Calculated properties

[transition-state theory on HSE06-D3(BJ)//r2SCAN+rVV10 with a ωB97M-V cluster correction] amorphous SiO2 with 1.4 × 10¹⁴ free OH groups/cm², etch step (*O)SiF3 + HF(g) + HF(g) → *OH + HF(g) + SiF4(g) (HF breaking the last Si-O back bond, with a second HF as the proton's relay; once the site has reacted with 2 HF), Si site, reactant r(Si-F) = 1.56, 1.57, 1.58 Å and r(Si-O) = 1.59 Å, rupture of the 1.59 Å bond, A_cell = 1.45 nm² (remark: r2SCAN+rVV10 missed its lab check on barriers; a higher saddle may lie on the way; one patch of a glass that a learned potential made; one site of one small amorphous model; the products lie above the transition state; the surface is metastable, as it has a lower form): log10 of the forward rate constant (s⁻¹) at 25 °C, starting from the adsorbed reactant = -6.5, log10 of the forward rate constant (s⁻¹) at 250 °C, starting from the adsorbed reactant = 1.2, log10 of the forward rate constant (s⁻¹) at 600 °C, starting from the adsorbed reactant = 5.3
[transition-state theory on rev-vdW-DF2//r2SCAN+rVV10] β-phase Si3N4 (0001) surface functionalized with NH2 at 6.0 groups/nm² and NH at 6.0 groups/nm², etch step (*N)2(*NH)Si(OCH3) + HF(g) → (*N)2(*NH)SiF + CH3OH(g) (HF replacing OCH3), 1.50 nm² slab model (remark: r2SCAN+rVV10 missed its lab check on barriers): log10 of the forward rate constant (s⁻¹) at 25 °C, starting from the adsorbed reactant = -21.3, log10 of the forward rate constant (s⁻¹) at 250 °C, starting from the adsorbed reactant = -7.1, log10 of the forward rate constant (s⁻¹) at 600 °C, starting from the adsorbed reactant = 0.5
[transition-state theory on rev-vdW-DF2//r2SCAN+rVV10] H-terminated Ge(111) (one H per surface Ge atom), etch step (*Ge)SiF3 + HF(g) + H2O(g) → *GeH + H2O(g) + SiF4(g) (HF breaking the last Si-Ge back bond, with H2O as the proton's relay), 1.25 nm² slab model (remark: r2SCAN+rVV10 missed its lab check on barriers; other bonds change too): log10 of the forward rate constant (s⁻¹) at 25 °C, starting from the adsorbed reactant = -4.5, log10 of the forward rate constant (s⁻¹) at 250 °C, starting from the adsorbed reactant = 2.1, log10 of the forward rate constant (s⁻¹) at 600 °C, starting from the adsorbed reactant = 5.5